Computed values

The neutral Na self-interstitial in Cs<sub>2</sub>NaAsBr<sub>6</sub> [Fm-3m, no. 225] (cell size N<sub>atoms</sub> = 30) was studied in r²SCAN, where its displacement d<sub>max</sub> of the most displaced host atom equals 1.133 Å.
Within r²SCAN, the neutral Sb self-interstitial in In<sub>4</sub>Al<sub>2</sub>As<sub>5</sub>Sb [P3m1, no. 156] (cell size N<sub>atoms</sub> = 36) (remark: doubtful: the cell, or its vacuum, may be too small for this result) is found to have a displacement d<sub>max</sub> of the most displaced host atom of 2.081 Å.
Within HSE06, the neutral Cd self-interstitial in CdZn<sub>4</sub>S<sub>5</sub> [Cm, no. 8] (cell size N<sub>atoms</sub> = 30) is found to have a displacement d<sub>max</sub> of the most displaced host atom of 1.707 Å.
Within r²SCAN, the neutral La self-interstitial in La<sub>2</sub>Co<sub>2</sub>Si [R-3m, no. 166] (cell size N<sub>atoms</sub> = 35) is found to have a displacement d<sub>max</sub> of the most displaced host atom of 0.763 Å.
Within r2SCAN+D3(BJ), the neutral H self-interstitial in TaTe<sub>2</sub>H [R3m, no. 160] (cell size N<sub>atoms</sub> = 28) is found to have a displacement d<sub>max</sub> of the most displaced host atom of 0.165 Å.
Within r²SCAN, a neutral H interstitial defect in GaAl<sub>5</sub>P<sub>3</sub>As<sub>3</sub> [Pm, no. 6] (cell size N<sub>atoms</sub> = 24) is found to have a displacement d<sub>max</sub> of the most displaced host atom of 0.514 Å.
Within r²SCAN, the neutral Y self-interstitial in CaYPd<sub>6</sub> [P-6m2, no. 187] (cell size N<sub>atoms</sub> = 24) is found to have a displacement d<sub>max</sub> of the most displaced host atom of 2.603 Å.
Within HSE06, a neutral F interstitial in Hg3S2F2 [I213] (28-atom cell) is found to have a displacement d<sub>max</sub> of the most displaced host atom of 0.824 Å.
A neutral H interstitial defect in RbTl<sub>3</sub>I<sub>4</sub> [Cmmm, no. 65] (cell size N<sub>atoms</sub> = 32) was studied in GGA-PBEsol, where its displacement d<sub>max</sub> of the most displaced host atom equals 0.236 Å.
Within r²SCAN, a neutral B interstitial in Sc2ZrPd3 [P4/mmm] (24-atom cell) is found to have a displacement d<sub>max</sub> of the most displaced host atom of 0.314 Å.
A neutral C vacancy in Si5C [P2/m] (48-atom cell) was studied in r²SCAN, where its displacement d<sub>max</sub> of the most displaced host atom equals 0.576 Å.
The neutral Au self-interstitial in PtAu<sub>7</sub> [Fm-3m, no. 225] (cell size N<sub>atoms</sub> = 32) was studied in r²SCAN, where its displacement d<sub>max</sub> of the most displaced host atom equals 0.578 Å.